First-principles data

Formula & Space group & System & Method & Remark & Result \\
\hline
In-Ga-Zn oxide (amorphous, 3:1:1 metal atomic ratio) & - & In atom (bonded to 5 O; to 6 O without the defect; 3.01 Å from the defect) at an O vacancy holding one H (charge +1; as H on metal; the missing O was bonded to 1 In and 3 Zn; nearest metals Zn at 2.0 Å, Zn at 2.1 Å, Zn at 2.4 Å, In at 2.5 Å and In at 3.0 Å) & DFT (r2SCAN) & not checked against measurements; a learned potential made the glass; without the cell's charged background, about 0.2 eV higher per unit of positive charge; with the core hole its sign may differ & initial-state contribution to the In 1s binding energy shift from the average over In atoms in the defect-free film 0.20 eV; initial-state indium 1s core-electron binding energy minus that of the same atom without the defect -0.10 eV \\
AlHF(a) → AlF(a) + H(a) on RhAl(110)-Al/Rh & - & - & harmonic transition-state theory on RPBE//rev-vdW-DF2 & - & log10(k_rev/s⁻¹) at 300 °C, per site at unit coverages 12.0 \\
a-Si3N4 slab terminated by NH2 (4.3 nm⁻²) and NH (4.3 nm⁻²) & - & reaction [C11H19O2]* + MoCl5 → Cl* + [C11H19O2]MoCl4 at a full inhibitor layer of 2,2,6,6-tetramethyl-3,5-heptanedione (enol) (bound by Hthd + NH2* → C11H19O2* + NH3; 1.7 per nm²), less one molecule per cell,, lateral cell area: 1.16 nm² & optB88-vdW//r²SCAN+rVV10 & not checked against measurements; a higher saddle may lie on the way; from a constrained structure, not a true saddle; its edge-sharing tetrahedra may be unusually reactive; one patch of a glass that a learned potential made; the adsorbed precursor is ionized, so this holds only at about one per cell; the reference layer relaxed to a lower form; the slab has a lower form & barrier height measured from the adsorbed state 3.58 eV \\
Si in place of one Ni atom 5.0 Å below the Ni/Si-terminated NiSi(010) surface & - & axes b < a < c & rev-vdW-DF2 & - & h_Si above the clean-surface top atomic plane -4.92 Å; deviation of the silicon atom from the regular lattice position 0.07 Å; distance from the Si atom to its nearest Si neighbor 2.43 Å; minimum Si–Ni interatomic distance 2.56 Å; Bader charge of the silicon atom 0.12 e; largest atomic displacement in the host lattice 0.20 Å \\
N_O in amorphous Ga-Zn oxide (Ga:Zn = 1:5) & - & fourfold O site in the pristine host, with Ga at 1.82 Å and Zn at 1.94, 2.07 and 2.11 Å & HISS & a learned potential made the glass; not checked against measurements, and a related check on crystals missed; a single hole may be bound too weakly; one site in one model; includes a lasting rearrangement of the glass & (+/0) level's depth below the conduction band minimum 1.19 eV; (0/−) level's depth below the conduction band minimum 1.61 eV; (+/0) level relative to the valence band maximum 2.27 eV; (0/−) level relative to the valence band maximum 1.85 eV \\
ClF3 on the bare ruthenium (0001) surface & - & coverage 0.99 per nm², reacted: split into Cl (on Ru) and 3 × F (on Ru), 3 Cl-F bonds opened & r²SCAN+rVV10 & - & change in nonlocal dispersion energy on adsorption -0.41 eV \\
cubic InP & F-43m, #216 & fully relaxed (111)[11-2] shear deformation & RPBE & - & Cauchy shear stress at 21% shear strain 3.50 GPa; Cauchy shear stress at 24.5% shear strain 3.80 GPa; Cauchy shear stress at 28% shear strain 4.04 GPa; Cauchy shear stress at 31.5% shear strain 4.24 GPa; Cauchy shear stress at 35% shear strain 4.38 GPa; Cauchy shear stress at 38.5% shear strain 4.41 GPa \\
In-Ga-Zn oxide (amorphous, 4:1:1 metal atomic ratio) & - & In atom (neighbours O at 2.06, 2.10, 2.10, 2.14 and 2.29 Å; nearest metal Ga at 3.06 Å; 5.05 Å from the defect) at an O vacancy (charge +1; the missing O was bonded to 4 In; nearest metals In at 2.2 Å, In at 2.3 Å, In at 2.5 Å, In at 2.7 Å and Ga at 3.3 Å) & DFT (r2SCAN) & a learned potential made the glass; it may ionize in a larger cell; this form is never the stable one in HSE06 & s-orbital spin population in the atom's PAW sphere 0.006 electrons; atomic p spin population (PAW sphere) 0.003 electrons; d contribution to the atomic spin moment inside the PAW sphere 0.000 electrons \\
clean cobalt (0001) surface & - & reaction SiMe2(NMe2)2 → SiMe2(NMe2)* + NMe2* (SiMe2(NMe2)2 = bis(dimethylamino)dimethylsilane), in-plane cell area 0.84 nm², pressure of the gas 10 Pa & transition-state theory on r²SCAN+rVV10 & this method missed its lab check on sticking probabilities; crowded by its periodic images; with estimated vibrations & log₁₀ of the Arrhenius prefactor for the surface reaction starting from the adsorbed state, in s⁻¹, at 250 °C 12.0; log10 of the rate constant from the adsorbed state in s⁻¹ at 250 °C 3.9 \\
amorphous HfO2 with 6.7 OH per nm² & - & reaction O-[C3H9Si]* + Ru(EtCp)2 → O-Ru(EtCp)* + [C3H9Si]EtCp (Ru(EtCp)2 = bis(ethylcyclopentadienyl)ruthenium) at a full inhibitor layer of (dimethylamino)trimethylsilane (bound by SiMe3(NMe2) + H* → SiC3H9* + C2H7N; 2.5 per nm²), less one molecule per cell,, 1.19 nm² cell & r²SCAN+rVV10 & an unconfirmed saddle; one patch of a glass that a learned potential made & reacting Si···C separation at the transition state 2.17 Å; reacting Ru···O separation at the transition state 2.07 Å; reacting Si···O separation at the transition state 3.09 Å; r_TS(Ru–C), shortest of 5 reacting contacts 2.09 Å; reacting Ru-C distance at the transition state, longest of 5 3.19 Å \\
monoclinic InGaZnO4 & P2/m, #10 & Co_{Ga}, Ga and Zn ordered in rows, charge +1, spin 3/2, about Cs symmetry, nucleus: Ga with 5 O at 1.86 to 2.14 Å, 3.32 Å from the atom with the most spin, mean of 2 alike & hybrid DFT (HSE06) & the ground state is unsure; the isotropic part lacks core polarization & ⁶⁹Ga principal hyperfine coupling constant (smallest in magnitude) 3.83 MHz; ⁶⁹Ga principal hyperfine coupling constant (second largest in magnitude) 4.61 MHz; ⁶⁹Ga A-tensor eigenvalue of largest magnitude 7.88 MHz \\
gaseous AlH(OSiH3) & - & name: hydrido(siloxo)aluminium & binary-encounter-Bethe (BEB) theory on Hartree-Fock orbitals with an ωB97M-V threshold & not checked against measurements & ionization rate constant K_iz for Maxwellian electrons at T_e = 2 eV 4.9e-16 m³/s; ionization rate constant K_iz for Maxwellian electrons at T_e = 3 eV 2.9e-15 m³/s; ionization rate constant K_iz for Maxwellian electrons at T_e = 5 eV 1.5e-14 m³/s; ionization rate constant K_iz for Maxwellian electrons at T_e = 10 eV 7e-14 m³/s \\
tetragonal LuNi2Ge2 & I4/mmm, #139 & r2SCAN-relaxed structure & hybrid DFT (HSE06) & - & average Fermi velocity 7.40 ×10⁵ m/s \\
gaseous AlF2(NH2) & - & name: amidodifluoroaluminium & ωB97M-V without VV10//ωB97X-D3(BJ) & - & total dipole moment 2.50 D \\
amorphous SiO2 surface with an OH density of 4.1 nm⁻² & - & reaction O-H* + Hf(MeCp)2Me(OMe) → O-Hf(MeCp)2Me* + MeOH (Hf(MeCp)2Me(OMe) = methoxo(methyl)bis(methylcyclopentadienyl)hafnium) at a full inhibitor layer of trimethoxy(propyl)silane (bound by Si(nPr)(OMe)3 + H* → SiC5H13O2* + CH4O; 2.8 per nm²), less one molecule per cell,, in-plane cell area 1.45 nm², pressure of the gas 10 Pa & transition-state theory on optB88-vdW//r²SCAN+rVV10 & not checked against measurements; one patch of a glass that a learned potential made; the slab has a lower form; with estimated vibrations & Arrhenius activation energy E_a with the adsorbed state as initial state, T = 250 °C 0.83 eV; log10 of the rate constant from the adsorbed state in s⁻¹ at 250 °C 2.1; log10 of the probability of reaction per gas-surface collision at 250 °C -6.2 \\
initially bare wurtzite ZnO(10-10), after replacing 4.5 O per nm² by 2 Br each & - & removal of one surface atom as ZnBr2(g), 1.34 nm² cell & r²SCAN+rVV10 & not checked against measurements; a rebuilt layer, which a real surface needn't reach; an upper bound & E_removal (easiest site found, any ligands from the surface) 2.41 eV \\
an isolated pair of neutral B and Ti atoms & - & lowest electronic state found, head-on collision, by centre-of-mass energy & scalar-relativistic MP2 & not checked against measurements & closest-approach distance at 3000 eV 0.1825 Å \\
an As dangling bond (backed by one As, one Ga and one In) near the interface of Al2O3 on As-terminated In0.5Ga0.5As(001) & - & 1.3 Å into the In0.5Ga0.5As from interface 1, the upper As-terminated (001) face of In0.5Ga0.5As against Al2O3, total charge 0, reaction: As• + H2O → As-OH + H & r²SCAN+rVV10 & one path at one site in one model; the released atom ends up bonded, not free; an end point may not be fully relaxed; the path dips below its start; not checked against measurements & reaction energy 1.42 eV \\
gas-phase reaction cyclo[CH(SiCl3)CHCHCHCH] → cyclo[C(SiCl3)CHCHCHCH] + H & - & - & ωB97M-V//PBE0-D3(BJ) & not checked against measurements & reaction enthalpy at 298 K 346.2 kJ mol⁻¹ \\
adsorbate-free Si(001)-(2×1) & - & reaction Bi (adatom) + Si (top layer) → Bi (top layer) + Si (adatom) (incorporation of an adatom), 2.36 nm² slab cell & r²SCAN+rVV10 & not checked against measurements & energy change on incorporation (negative if favorable) -0.15 eV \\
one Ti atom on free-standing monolayer 1H-WSe2 with one Se vacancy in the upper face & - & at the transition state for passing through & r²SCAN+rVV10 & - & deformation energy of the sheet 5.75 eV \\
oxygen vacancy near the a-HfO2/a-Al2O3 interface & - & 0.1 Å into the amorphous Al2O3 from interface 1, total charge 0, reaction: the O vacancy + H2 → 2 H on its cations & r²SCAN+rVV10 & one path at one site in one model; more than one step, with one saddle converged; a lower spin state wasn't relaxed; not checked against measurements & barrier for the forward reaction 0.91 eV; E_a,rev 2.08 eV \\
Ge (Fd-3m) with Si on 0.781% of the Ge sites (3.4×10²⁰ cm⁻³) & - & periodic array of neutral dopants, at the undoped r2SCAN lattice, no spin-orbit coupling, conduction band edge taken at L & TASK on r²SCAN geometries & not checked against measurements & relative conduction band velocity at E_F assuming one electron per dopant (doped over undoped, with the dopant-array band-folding correction) 1; unfolded conduction-band spectral weight at the Fermi level expected for one electron per dopant 100 %; Si character of the CB (at E_F for 1 e⁻ per dopant) 0.6 %; projection of the pristine host conduction band onto the atom the dopant replaces, at the Fermi energy assuming one electron per dopant 0.8 % \\
cubic BP & F-43m, #216 & slip by 1/6[11-2] on (111), glide-set plane neighbouring an intrinsic fault, as for twin growth & HSE06 on r²SCAN geometries & not checked against measurements & unstable SFE with respect to the perfect crystal, out-of-plane relaxation only 3095 mJ/m²; generalized stacking fault energy (GSFE) at the end of the slip path, referenced to the perfect crystal, relaxed only normal to the fault plane 45.4 mJ/m² \\
gas-phase dissociative ionization e⁻ + Te(SiMe3)F → Te(SiMe3) + F⁺ + 2 e⁻ & - & - & r²SCAN-D4//ωB97X-D3(BJ) & not checked against measurements & 0 K thermochemical threshold energy 20.92 eV \\
a single Ru adatom on two layers of pseudomorphic Nb on W(110) & - & - & DFT-PBEsol & not checked against measurements; the added element's arrangement is assumed & adatom migration barrier for hopping in the most favorable direction 0.420 eV \\
interstitial Cl in amorphous In-Zn oxide (In:Zn = 1:5) & - & at a site where it rests at charge -1 as a chloride ion, with Cl bonded to Zn at 2.35 Å, Zn at 2.52 Å, Zn at 2.61 Å, Fermi level at the conduction band minimum, against ½Cl2 & DD-PBE0 & a learned potential made the glass; not checked against measurements; one site in one model & energy of formation for charge state -1 -0.88 eV \\
Ag grown pseudomorphically on Zn(0001) & - & - & r²SCAN+rVV10 & - & misfit strain ε_m of the film, referenced to its own fcc (111) (tensile positive) -10.0 % \\
single-atom F adsorbate on the mixed Al+Ni termination of NiAl(110) & - & - & rev-vdW-DF2 & - & ΔE_ZPE,ads 0.04 eV; net Bader charge of the adsorbate -0.88 e; ΔWF on adsorption, 0.94 nm² per adsorbate 0.50 eV; maximum harmonic vibrational wavenumber of the adsorbate 555 1/cm \\
amorphous In-Zn-O with In:Zn = 5:1 & - & O atom (bonded to 4 In; 2.84 Å from the defect) at interstitial H (charge +1; as a hydroxyl; nearest metals In at 2.6 Å, In at 2.7 Å, In at 2.7 Å, In at 2.8 Å and In at 3.0 Å) & DFT (r2SCAN) & such values missed their lab check; a learned potential made the glass & C_Q(¹⁷O) -2.06 MHz; asymmetry parameter η of the electric field gradient tensor 0.62 \\
clean molybdenum (110) surface & - & reaction SiMe2(NMe2)2 → C6H17N2Si* + H* (by C-H scission; SiMe2(NMe2)2 = bis(dimethylamino)dimethylsilane), in-plane cell area 1.12 nm², pressure of the gas 10 Pa & transition-state theory on rev-vdW-DF2//r²SCAN+rVV10 & this method missed its lab check on sticking probabilities; assumes that the H is carried off; crowded by its periodic images; with estimated vibrations & log10 of the net rate per site in s⁻¹ at 150 °C, ignoring competing reactions 4.3; log10 of the net rate per site in s⁻¹ at 250 °C, ignoring competing reactions 4.3; log10 of the net rate per site in s⁻¹ at 350 °C, ignoring competing reactions 4.2; log10 of the net rate per site in s⁻¹ at 450 °C, ignoring competing reactions 4.2 \\
isolated Mo atom on substrate-free 1H-MoS2 single layer with a same-side S vacancy pair on nearest-neighbour sites of the upper face & - & - & RPBE on r²SCAN+rVV10 geometries & the same calculation in r2SCAN+rVV10 missed its lab check & E_ads at the most favorable site, referenced to the isolated atom, positive for binding 3.72 eV; transition-state energy for penetration relative to the free atom -0.73 eV; energy change from an adatom on the pristine sheet to the most stable site -2.90 eV; energy at the top of the pass-through path measured from the adatom state on the pristine monolayer 0.10 eV \\